According to DFT-PBE, the (001) surface of AuCuSn2 in Pnnm (6.5 Å film) has a γ_surf of 0.7 J/m². According to DFT-PBE, the (100) face of MoGeSi in I4mm, tetragonal (8.1 Å thick film) (remark: doubtful: it includes the strain energy of another functional's geometry) has a γ_surf of 2.2 J/m². According to DFT-PBEsol, the (100) face of KLaTi2O6 in I-42m, tetragonal (8.2 Å thick film) has a γ_surf of 1.0 J/m². At the DFT-PBE level, the (110) face of PtAl4 in I4/m, tetragonal (13.1 Å thick film) (remark: doubtful: it includes the strain energy of another functional's geometry) shows a γ_surf of 0.6 J/m².